{"compound": "monoclinic strontium metaniobate", "system": "Li on the Sr site, under the most favorable growth conditions for the defect", "method": "r²SCAN with HSE06 band edges", "formation energy with the Fermi level at midgap [eV]": 1.20}
{"compound": "As3 La1 Zn3", "space_group": "Pnma", "system": "vacant As site, 4c position, (x, y, z) = (0.14, 0.25, 0.57), growth chemical potentials minimizing the defect's E_form", "method": "r²SCAN with HSE06 band edges", "remark": "further charges may be stable", "formation energy with the Fermi level at midgap [eV]": 1.41}
{"compound": "Al4 Mg2 O18 Si5", "space_group": "Cccm", "system": "vacant Mg site, under the most favorable growth conditions for the defect", "method": "r²SCAN with HSE06 band edges", "remark": "further charges may be stable", "formation energy with the Fermi level at midgap [eV]": 2.28}
{"compound": "Cd2 Hg1 S1 Se2", "space_group": "Cmc2_1", "system": "F on the Se site, under the most favorable growth conditions for the defect", "method": "r²SCAN+rVV10 with HSE06 band edges", "remark": "further charges may be stable", "formation energy with the Fermi level at midgap [eV]": 0.71}
{"compound": "Be1 P2 Sn1", "space_group": "I-42d", "system": "Be-on-Sn antisite, under the most favorable growth conditions for the defect", "method": "r²SCAN with HSE06 band edges", "remark": "further charges may be stable", "formation energy with the Fermi level at midgap [eV]": 0.97}
{"compound": "3C-SiC", "space_group": "F-43m", "system": "Cr on Si's site, in the growth that favours it most", "method": "r²SCAN with HSE06 band edges", "formation energy with the Fermi level at midgap [eV]": 1.81}
{"compound": "antimony(III) sulfide", "space_group": "C2/m", "system": "Sb interstitial, under the most favorable growth conditions for the defect", "method": "r²SCAN+rVV10 with HSE06 band edges", "remark": "further charges may be stable", "formation energy with the Fermi level at midgap [eV]": 0.37}
{"compound": "arsenic(III) selenide", "space_group": "C2/m", "system": "As-on-Se antisite, 4i site at (0.27, 0, 0.33), under the growth conditions most favorable for the defect", "method": "r²SCAN+rVV10 with HSE06 band edges", "remark": "further charges may be stable", "formation energy with the Fermi level at midgap [eV]": 0.53}
{"compound": "Ga4 O15 Sr6 Y2", "space_group": "C2", "system": "Zr on the Y site, under the most favorable growth conditions for the defect", "method": "r²SCAN with HSE06 band edges", "remark": "further charges may be stable", "formation energy with the Fermi level at midgap [eV]": -0.38}
{"compound": "Ag2MgSiTe4", "space_group": "I-42m", "system": "P on Si's site, in the growth that favours it most", "method": "r²SCAN+rVV10 with HSE06 band edges", "formation energy with the Fermi level at midgap [eV]": 1.58}
{"compound": "t-zirconium oxide", "system": "Na interstitial defect, under the most favorable growth conditions for the defect", "method": "r²SCAN with HSE06 band edges", "remark": "further charges may be stable", "formation energy with the Fermi level at midgap [eV]": 1.27}
{"compound": "Ba2 Ge1 P2", "space_group": "P2_1/c", "system": "vacant Ba site, crystallographic site 4e at (0.48, 0.66, 0.1), synthesis conditions most favoring the defect", "method": "r²SCAN+rVV10 with HSE06 band edges", "formation energy with the Fermi level at midgap [eV]": 1.63}